compound & system & theory & average Pt–O bond distance for coordinated carboxy groups [angstrom] & mean Pt–O(aqua) distance [angstrom] & total number of HBs donated to the outer solvating waters & number of HOH···solute hydrogen bonds from the outer waters \\
\hline
[Pt(C$_{2}$H$_{3}$O$_{2}$)(H$_{2}$O)$_{3}$]⁺ dissolved in water & square planar, singlet, ligand bound by 1 carboxyl O; ligand, in any protonation state: acetate & B3LYP-D4/C-PCM with 12 explicit outer waters & 2.029 & 2.044 & 5 & 3 \\